DFT results

According to DFT-r2SCAN, C$_{6}$Mn$_{2}$Tb$_{3}$ in P6$_{3}$/m has an electrons per atom (filled shells, Tb 5d) of 2.0, a band centre from the Fermi level (filled shells, Tb 5d) of -3.85 eV, an electrons per atom (filled shells, Mn 3d) of 5.7, a band centre from the Fermi level (filled shells, Mn 3d) of -2.70 eV, an electrons per atom (filled shells, C 2p) of 3.2 and a band centre from the Fermi level (filled shells, C 2p) of -5.27 eV. According to r2SCAN+U, Fe2O(BO3) in Pmc21 has an energy above hull of 15 meV/atom and a density of 4.49 g/cm³. At the DFT-r2SCAN level, CuGa2AsSe2 in Cmc2_1 shows an electron density of states mass of 0.081 m_e, an effective density of conduction states at 300 K of 5.8e+17 per cm³, a distance to the next conduction band of 0.49 eV, a hole mass of 0.85 m_e, a hole density of states mass of 2.4 m_e and an effective density of valence states at 300 K of 9.4e+19 per cm³. According to DFT-r2SCAN, BiHf$_{2}$InNi$_{2}$ in I$\bar{4}$2d has a mean electron mass of 0.56 m_e. According to r2SCAN+rVV10, Se$_{6}$SnSr$_{5}$ in C2/m has an energy of formation of -2.05 eV/atom. According to DFT-r2SCAN, Pd$_{3}$Sc$_{2}$Zn in P$\bar{3}$m1 has a wavelength (dip in reflectance) of 440 nm and a reflectance (dip in reflectance) of 30 %. At the r2SCAN+U level, MgFe(SeO4)2 in I-4m2 shows a distance to the next valence band of its spin of 1.71 eV. At the DFT-r2SCAN level, Ca2Cu2Al3 in C2/m shows an energy of formation of -0.32 eV/atom. At the DFT-r2SCAN level, O$_{6}$Ru$_{2}$Zn in P4$_{2}$/mnm shows a mean Bader charge (Zn) of 1.46 e, a mean Bader charge (Ru) of 2.16 e and a mean Bader charge (O) of -0.96 e. According to DFT-r2SCAN, Ag$_{2}$Cl$_{5}$Li$_{2}$ in Ima2 has a mean Bader charge (Li) of 0.91 e, a mean Bader charge (Ag) of 0.73 e and a mean Bader charge (Cl) of -0.65 e. According to r2SCAN shifted to the HSE06 gap + spin-orbit coupling, AtBiCa$_{2}$ in R$\bar{3}$m has a calculated onset above band gap of 0.35 eV, an onset of direct absorption at 10 per μm of 1.96 eV, a direct absorption at 589 nm of 14 per μm and an efficiency of an ideal solar cell 0.5 μm thick by direct absorption of 20.7 %. According to r2SCAN+U, FeMg$_{30}$O$_{32}$Sn in P4/mmm has an electrons per atom (filled shells, O 2p) of 5.5 and a band centre from the valence band top (filled shells, O 2p) of -5.20 eV. At the DFT-r2SCAN level, BaIr$_{3}$Zn$_{2}$ in P6/mmm shows a sizes of spin moments (with spin-orbit coupling, Ir) of 0.00 μB and a net spin moment (with spin-orbit coupling) of 0.00 μB per formula unit. At the r2SCAN+U level, O$_{10}$PuTa$_{3}$ in Fddd shows a site moments (Pu) of 2.53 μB. At the DFT-r2SCAN level, Li$_{2}$MnS$_{4}$Si in Pna2$_{1}$ shows a nearest neighbours (Si–S) of 2.13 Å, a nearest neighbours (Li–S) of 2.40 Å and a nearest neighbours (Mn–S) of 2.40 Å. According to DFT-r2SCAN, H$_{8}$Mg$_{2}$OsRa in P4$_{2}$/mmc has a mean Bader charge (Ra) of 1.52 e, a mean Bader charge (Mg) of 1.67 e, a mean Bader charge (Os) of -0.20 e and a mean Bader charge (H) of -0.58 e.